## WS2, doped with 10^20.6 cm⁻³ Ta, grown at 950 °C with anion share 0.8
r2SCAN results
remark: in holes, at the solubility limit
log10 of the doping limit per cm³: 20.72

## SnSe containing 10^19.6 Li atoms/cm³, grown at 450 °C and anion richness 1 (0 = anion-poor, 1 = anion-rich)
HSE (33% exact exchange) defect energies in mass action results
remark: in holes, at the solubility limit
log10 of the doping limit per cm³: 19.11